Computed values

[r²SCAN] S3TeW2, substitutional niobium impurity at the tungsten site (NbW) (next to 5 S and 1 Te) in a sheet, 1 of 12 replaced (remark: doubtful): work function Φ = 5.85 eV
[LDA] AgAu4Nb(110) slab [P4/mmm, no. 123], film thickness 8.1 Å: work function Φ = 5.02 eV
[LDA] MnPRb(101) slab [P4/nmm, no. 129], film thickness 14.5 Å: work function Φ = 2.64 eV
[GGA-PBEsol] Au4InMgSc2(11-20) slab [R-3m, no. 166], film thickness 11.7 Å: work function Φ = 4.06 eV
[GGA-PBEsol] CoIr2Ru(110) slab [P4/mmm, no. 123], film thickness 3.8 Å: work function Φ = 5.38 eV
[MS-PBEl] AgAlHfPd(110) slab [F-43m, no. 216], film thickness 6.8 Å: work function Φ = 4.13 eV
[r2SCAN+SOC] Nb5PdRu6(001) slab [Immm, no. 71], film thickness 19.1 Å: work function Φ = 4.59 eV
[mBEEF] AlMgY, (10-10) surface slab, thickness of about 9 Å, with substitution of the outermost Y by Lu: work function Φ = 3.89 eV
[HSE] Ni2SbSn(001) slab [Pmmn, no. 59], film thickness 13.5 Å (remark: doubtful): work function Φ = 4.38 eV
[HISS] Rh2Pd13 [P-1], (010) surface, 11.6 Å film: work function Φ = 4.78 eV
[BLYP] TaPt2Ni [Pmmn], (100) surface, 11.0 Å film: work function Φ = 4.45 eV
[GGA-PBEsol] CoGe2Zr3(001) slab [Pnma, no. 62], film thickness 15.6 Å: work function Φ = 4.07 eV
[r²SCAN] Ag2CaSr, (110) surface slab, thickness of about 11 Å, with substitution of the outermost Ca by Y: work function Φ = 2.75 eV
[r²SCAN] RhPtGe [F-43m], (110) surface, 6.1 Å film: work function Φ = 5.17 eV
[r²SCAN] PtTa(001) slab [Pmma, no. 51], film thickness 10.0 Å: work function Φ = 4.07 eV
[GGA-PBEsol] Pd4Si, (101) surface slab, thickness of about 9 Å, with substitution of the outermost Pd by Pt: work function Φ = 5.20 eV
[TM] CaHfIr(100) slab [P4/nmm, no. 129], film thickness 6.7 Å: work function Φ = 3.53 eV
[r2SCAN+D4+SOC] Bi2GaIn6(110) slab [C2/m, no. 12], film thickness 9.3 Å: work function Φ = 3.94 eV
[LDA] Se4Zr3, (001) surface slab, ~12 Å thick: work function Φ = 4.89 eV
[TM] Heusler AlHfNi2(110) slab [Fm-3m, no. 225], film thickness 6.4 Å: work function Φ = 4.05 eV
[GGA-PBEsol] CuSn2 [Fm-3m], (111) surface, 7.4 Å film: work function Φ = 4.13 eV
[GGA-PBEsol] ZrRh2, (100) film, about 11 Å thick, with As for the outermost Rh: work function Φ = 4.01 eV
[r²SCAN] BaSi2(10-11) slab [P6/mmm, no. 191], film thickness 17.3 Å: work function Φ = 3.07 eV
[GGA-PBEsol] Pd2Ti, (001) surface slab, thickness of about 9 Å, with substitution of the outermost Pd by Au: work function Φ = 5.15 eV
[r²SCAN] Co4Ni3(0001) slab [P6_3/m, no. 176], film thickness 9.9 Å: work function Φ = 4.98 eV
[LDA] CaPtPdGa2 [P4/nmm], (100) surface, 4.1 Å film: work function Φ = 3.77 eV
[TASK] rocksalt GaTe(110) slab, film thickness 10.2 Å: work function Φ = 4.47 eV
[r2SCAN+D3(BJ)-ATM+SOC] Al3IrTa2(10-10) slab [P6_3/mmc, no. 194], film thickness 13.3 Å: work function Φ = 4.03 eV
[GGA-PBEsol] NiPtY(10-10) slab [P-62m, no. 189], film thickness 11.7 Å: work function Φ = 3.42 eV
[HSE03] CaCu3Mg3(0001) slab [P6_3/m, no. 176], film thickness 8.4 Å: work function Φ = 3.47 eV
[HISS] Al5MoRu6(001) slab [Immm, no. 71], film thickness 19.0 Å: work function Φ = 4.85 eV
[r2SCAN+SOC] La2Rh(11-20) slab [R-3m, no. 166], film thickness 10.6 Å: work function Φ = 2.92 eV